GeO2 (P41212), at 6 GPa; PBE; enthalpy with the P6222 phase taken as zero -198.2 meV per atom
SnO2 (stannic oxide) (P41212, #92), pressurized to 6 GPa; LAK (remark: doubtful: it includes the strain energy of another functional's geometry); enthalpy with the P6222 phase taken as zero -857.1 meV per atom
α-quartz SiO2 (P3221), at 5 GPa; non-SCC DFTB (tight binding); enthalpy with the P6222 phase taken as zero -46.04 meV per atom